DFT results

a-Al2O3 slab with 7.2 surface OH per nm², reaction O-H* + MoO2Cl2 → O-MoO2Cl* + HCl at a full inhibitor layer of tris(dimethylamino)(methyl)silane (bound by SiMe(NMe2)3 + H* → SiC5H15N2* + C2H7N; 1.8 per nm²), less one molecule per cell,, A = 1.11 nm², P = 10 Pa / transition-state theory on r²SCAN+rVV10 (remark: not checked against measurements; one patch of a glass that a learned potential made; other bonds change too; the slab has a lower form; with estimated vibrations) / log10 of the net rate per site in s⁻¹, ignoring competing reactions (250 °C): 4.2 / log10 of the net rate per site in s⁻¹, ignoring competing reactions (400 °C): 4.2 / log10 of the net rate per site in s⁻¹, ignoring competing reactions (550 °C): 4.1
a-SiO2 slab with 4.1 surface OH per nm², reaction O-H* + PH2(tBu) → O-PH(tBu)* + H2 (PH2(tBu) = (tert-butyl)phosphine), A = 1.45 nm², P = 10 Pa / transition-state theory on optB88-vdW//r²SCAN+rVV10 (remark: r2SCAN+rVV10 missed its lab check on sticking probabilities; one patch of a glass that a learned potential made; the slab has a lower form; with estimated vibrations) / log10 of the net rate per site in s⁻¹, ignoring competing reactions (150 °C): -22.1 / log10 of the net rate per site in s⁻¹, ignoring competing reactions (250 °C): -18.1 / log10 of the net rate per site in s⁻¹, ignoring competing reactions (350 °C): -15.4 / log10 of the net rate per site in s⁻¹, ignoring competing reactions (450 °C): -13.4
clean (110) facet of W, reaction Hf(NMe2)4 → C8H23HfN4* + H* (by C-H scission; Hf(NMe2)4 = tetrakis(dimethylamido)hafnium) at a full inhibitor layer of benzaldehyde (bound by benzaldehyde → C7H5O* + ½ H2; 2.0 per nm²), A = 1.48 nm², P = 10 Pa / transition-state theory on optB88-vdW//r²SCAN+rVV10 (remark: not checked against measurements; assumes that the H is carried off; with estimated vibrations) / log10 of the net rate per site in s⁻¹, ignoring competing reactions (150 °C): -0.7 / log10 of the net rate per site in s⁻¹, ignoring competing reactions (250 °C): -1.8 / log10 of the net rate per site in s⁻¹, ignoring competing reactions (350 °C): -2.6
a-Si3N4 surface bearing 4.3 NH2 groups and 4.3 NH groups per nm², reaction [CH3O3S]* + Hf(NMe2)4 → NMe2* + [CH3O3S]Hf(NMe2)3 (Hf(NMe2)4 = tetrakis(dimethylamido)hafnium) at a full inhibitor layer of methanesulfonic acid (bound by MeSO3H + NH2* → CH3SO3* + NH3; 3.4 per nm²), less one molecule per cell,, A = 1.16 nm², P = 10 Pa / transition-state theory on HSE06-D3(BJ)//r²SCAN+rVV10 (remark: not checked against measurements; an unconfirmed saddle; its edge-sharing tetrahedra may be unusually reactive; one patch of a glass that a learned potential made; the separated products may be too high; the slab has a lower form; with estimated vibrations) / log10 of the net rate per site in s⁻¹, ignoring competing reactions (150 °C): -17.9 / log10 of the net rate per site in s⁻¹, ignoring competing reactions (250 °C): -15.9 / log10 of the net rate per site in s⁻¹, ignoring competing reactions (350 °C): -14.6
a-HfO2 slab with 6.7 surface OH per nm², reaction O-[C4H12NSi]* + Hf(NEtMe)4 → O-Hf(NEtMe)3* + [C4H12NSi]NEtMe (Hf(NEtMe)4 = tetrakis(ethylmethylamido)hafnium) at a full inhibitor layer of bis(dimethylamino)dimethylsilane (bound by SiMe2(NMe2)2 + H* → SiC4H12N* + C2H7N; 1.7 per nm²), A = 1.19 nm², P = 10 Pa / transition-state theory on optB88-vdW//r²SCAN+rVV10 (remark: not checked against measurements; a higher saddle may lie on the way; from a constrained structure, not a true saddle; one patch of a glass that a learned potential made; other bonds change too; the true top may be higher; with estimated vibrations) / log10 of the net rate per site in s⁻¹, ignoring competing reactions (150 °C): -13.4 / log10 of the net rate per site in s⁻¹, ignoring competing reactions (250 °C): -11.9 / log10 of the net rate per site in s⁻¹, ignoring competing reactions (350 °C): -10.9
hydroxylated monoclinic ZrO2(-111), with 4.5 bridging OH per nm², reaction O-[C4H12NSi]* + Ru(EtCp)2 → O-Ru(EtCp)* + [C4H12NSi]EtCp* (Ru(EtCp)2 = bis(ethylcyclopentadienyl)ruthenium) at a full inhibitor layer of bis(dimethylamino)dimethylsilane (bound by SiMe2(NMe2)2 + H* → SiC4H12N* + C2H7N; 2.3 per nm²), less one molecule per cell,, 1.33 nm² cell, gas at 10 Pa / transition-state theory on optB88-vdW//r²SCAN+rVV10 (remark: not checked against measurements; from a constrained structure, not a true saddle; the final products' energy is unknown; with estimated vibrations) / log10 of the net rate per site in s⁻¹, ignoring competing reactions (150 °C): -66.8 / log10 of the net rate per site in s⁻¹, ignoring competing reactions (250 °C): -53.3 / log10 of the net rate per site in s⁻¹, ignoring competing reactions (350 °C): -45.1
bare Mo(110), reaction MoO2Cl2 → MoO2Cl* + Cl* at a full inhibitor layer of butylamine (bound by BuNH2 → C4H10N* + ½ H2; 5.9 per nm²), 1.54 nm² cell, gas at 10 Pa / transition-state theory on optB88-vdW//r²SCAN+rVV10 (remark: not checked against measurements; from a constrained structure, not a true saddle; the adsorbed precursor is ionized, so this holds only at about one per cell; the inhibitors move aside, over an unknown barrier; the rate leaves out the wait in a deeper state, so may be far too fast; the top may be a constrained point on the way into the layer; with estimated vibrations) / log10 of the net rate per site in s⁻¹, ignoring competing reactions (250 °C): -16.2 / log10 of the net rate per site in s⁻¹, ignoring competing reactions (400 °C): -12.7 / log10 of the net rate per site in s⁻¹, ignoring competing reactions (550 °C): -10.4
clean (0001) facet of Ru, reaction [C2H3O2]* + HfCp(NMe2)3 → NMe2* + [C2H3O2]Hf(C5H5)(NMe2)2* (HfCp(NMe2)3 = (cyclopentadienyl)tris(dimethylamido)hafnium) at a full inhibitor layer of acetic acid (bound by AcOH → C2H3O2* + ½ H2; 7.6 per nm²), less one molecule per cell,, A = 1.57 nm², P = 10 Pa / transition-state theory on r²SCAN+rVV10 (remark: not checked against measurements; from a constrained structure, not a true saddle; the final products' energy is unknown; with estimated vibrations) / log10 of the net rate per site in s⁻¹, ignoring competing reactions (150 °C): -43.4 / log10 of the net rate per site in s⁻¹, ignoring competing reactions (250 °C): -36.4 / log10 of the net rate per site in s⁻¹, ignoring competing reactions (350 °C): -31.7
Cu2O(100) slab with 5.6 bridge-bonded OH per nm² (native Cu oxide model), reaction Hf(NMe2)4 → Hf(NMe2)3* + NMe2* (Hf(NMe2)4 = tetrakis(dimethylamido)hafnium) at a full inhibitor layer of ethanol (bound by EtOH + OH* → C2H5O* + H2O; 5.6 per nm²), less one molecule per cell,, A = 1.43 nm², P = 10 Pa / transition-state theory on rev-vdW-DF2//r²SCAN+rVV10 (remark: not checked against measurements; an unconfirmed saddle; other bonds change too; the product can fall back, so it assumes a further step that takes 1 s; with estimated vibrations) / log10 of the net rate per site in s⁻¹, ignoring competing reactions (150 °C): -29.8 / log10 of the net rate per site in s⁻¹, ignoring competing reactions (250 °C): -27.8 / log10 of the net rate per site in s⁻¹, ignoring competing reactions (350 °C): -26.5
clean (111) facet of Cu, reaction PhCOOH → C7H5O2* + H* (by C-H scission; PhCOOH = benzoic acid), A = 0.88 nm², P = 10 Pa / transition-state theory on r²SCAN+rVV10 (remark: this method missed its lab check on sticking probabilities; assumes that the H is carried off; with estimated vibrations) / log10 of the net rate per site in s⁻¹, ignoring competing reactions (150 °C): -6.0 / log10 of the net rate per site in s⁻¹, ignoring competing reactions (250 °C): -4.9 / log10 of the net rate per site in s⁻¹, ignoring competing reactions (350 °C): -4.2 / log10 of the net rate per site in s⁻¹, ignoring competing reactions (450 °C): -3.6
bare TiN(100) slab, reaction [C2F3O2]* + Ru(EtCp)2 → EtCp* + [C2F3O2]Ru(EtCp)* (Ru(EtCp)2 = bis(ethylcyclopentadienyl)ruthenium) at a full inhibitor layer of CF3COOH (bound by CF3COOH → C2O2F3* + ½ H2; 5.6 per nm²), less one molecule per cell,, A = 1.78 nm², P = 10 Pa / transition-state theory on optB88-vdW//r²SCAN+rVV10 (remark: not checked against measurements; a lower path may exist; from a constrained structure, not a true saddle; the final products' energy is unknown; with estimated vibrations) / log10 of the net rate per site in s⁻¹, ignoring competing reactions (150 °C): -51.9 / log10 of the net rate per site in s⁻¹, ignoring competing reactions (250 °C): -42.2 / log10 of the net rate per site in s⁻¹, ignoring competing reactions (350 °C): -35.5